Calculated properties

SCAN gives InGaNAs (P3m1) (remark: doubtful: it includes the strain energy of another functional's geometry) an E_form of 0.17 eV atom⁻¹.
DFT-PBE gives TiVO4 (Pnc2) (remark: doubtful: it includes the strain energy of another functional's geometry) an E_form of -2.64 eV atom⁻¹.
DFT (r2SCAN) predicts that Y2Au2MgSn (P3m1) has an E_form of -0.76 eV atom⁻¹.
DFT (LDA) gives AuAg3In4 (P3m1) (remark: doubtful: it includes the strain energy of another functional's geometry) an E_form of 0.01 eV atom⁻¹.
RPBE predicts that Tc2N (P6_3/mmc) (remark: doubtful: it includes the strain energy of another functional's geometry) has an E_form of -0.14 eV atom⁻¹.
DFT-PBEsol predicts that LiMg14Hf (Amm2) has an E_form of 0.05 eV atom⁻¹.
MACE-MPA-0 (machine-learned potential) predicts that ScBP2 (P3m1) (remark: doubtful: it relaxed to a cell whose proportions differ from the given one's by over 8%) has an E_form of -0.31 eV atom⁻¹.
DFT-PBE gives Ba3ZrSn2O9 (P-3m1) (remark: doubtful: it includes the strain energy of another functional's geometry) an E_form of -2.55 eV atom⁻¹.
DFT-PBE predicts that Sc3BAlN5 (Cm) (remark: doubtful: it includes the strain energy of another functional's geometry) has an E_form of -1.32 eV atom⁻¹.
DFT (r2SCAN) predicts that In2Ga5As2Sb5 (Cm) (remark: doubtful: it includes the strain energy of another functional's geometry) has an E_form of -0.26 eV atom⁻¹.
SCAN gives CePbAl2O6 (R32) (remark: doubtful: it includes the strain energy of another functional's geometry) an E_form of -2.99 eV atom⁻¹.
SCAN gives Au3Mg (Pm-3m) an E_form of -0.48 eV atom⁻¹.
DFT (LDA) gives PbHgS2 (I4/mcm) an E_form of -0.31 eV atom⁻¹.
DFT (r2SCAN) predicts that FeBiAsS (P4/nmm) (remark: doubtful: it includes the strain energy of another functional's geometry) has an E_form of 0.12 eV atom⁻¹.
DFT (LDA) gives fluorite TiO2 (Fm-3m) an E_form of -3.19 eV atom⁻¹. When TiO2 (rutile, P42/mnm) is measured, the formation enthalpy is -218 kcal/mol (298 K).
DFT-PBE gives PbCdSe2 (R3m) an E_form of -0.49 eV atom⁻¹.
DFT (LDA) predicts that PbAl2HfO6 (P4/mmm) has an E_form of -3.00 eV atom⁻¹.
revPBE gives YLuAl2O6 (P-3m1) (remark: doubtful: it includes the strain energy of another functional's geometry) an E_form of -3.01 eV atom⁻¹.
DFT-PBE predicts that HfZrTa2Si4 (Pmmm) (remark: doubtful: it includes the strain energy of another functional's geometry) has an E_form of -0.35 eV atom⁻¹.
DFT (r2SCAN) gives MnFe3 (P-6m2) an E_form of 0.60 eV atom⁻¹.
PBE+rVV10L gives AgCuO4 (Amm2) (remark: doubtful: it includes the strain energy of another functional's geometry) an E_form of 0.12 eV atom⁻¹.
DFT-PBEsol gives Ta2Nb5VN8 (P3m1) (remark: doubtful: it includes the strain energy of another functional's geometry) an E_form of -0.96 eV atom⁻¹.
MACE-MPA-0 (machine-learned potential) gives Ba2NbSnO6 (I4/m) (remark: doubtful) an E_form of -2.60 eV atom⁻¹.
DFT-PBE predicts that Ho2Ni3Ga9 (Cmcm) has an E_form of -0.49 eV atom⁻¹.
DFT-PBEsol predicts that Ga3P2As (P3m1) (remark: doubtful: it includes the strain energy of another functional's geometry) has an E_form of -0.36 eV atom⁻¹.
PET-OMat-S (machine-learned potential) gives VMoGe4 (Pmc2_1) an E_form of -0.12 eV atom⁻¹.
DFT-PBE predicts that MgAlSe2I (P2/m) has an E_form of -0.73 eV atom⁻¹.
PBE+U gives Ca2GeCrO5 (Cm) an E_form of -2.64 eV atom⁻¹.
PBE+U gives DyEuOsB2 (Pnma) an E_form of -0.10 eV atom⁻¹.
DFT-PBE predicts that Dy3Ni2As2P2 (C2/c) has an E_form of -1.08 eV atom⁻¹.
PET-MAD-S 1.6+D3(BJ) (machine-learned potential) predicts that Ca2Cl3Br (P3m1) has an E_form of -2.72 eV atom⁻¹.
DFT-PBE gives BaNiTl4 (Pmma) an E_form of -0.12 eV atom⁻¹.